thermal ALD of TiSi2 on Si-terminated C54-TiSi2(111) from Ti(N(CH3)2)2Cl2, then SiH2I2, doses: 10 Pa for 2 s then 100 Pa for 10 s, with 5 s purges by a mean-field microkinetic model on rev-vdW-DF2 (worse than guessing on published processes) (remark: this model missed its lab check; growth from the precursor alone may be false; the model has no sink for the precursor's carbon, so any that stays limits growth; some by-products' volatility is assumed; saturation is unsure, as dense layers rebuild the surface; no growth of TiSi2, with solid C favoured; that may be false, as this functional puts deposition too far uphill; the precursor alone deposits more if its residues can form a compound) -> net Si growth per cycle (300 °C) 0.014 atoms/nm², net Ti growth per cycle (300 °C) 0.0069 atoms/nm², net Si growth per cycle (400 °C) 0.080 atoms/nm², net Ti growth per cycle (400 °C) 0.040 atoms/nm²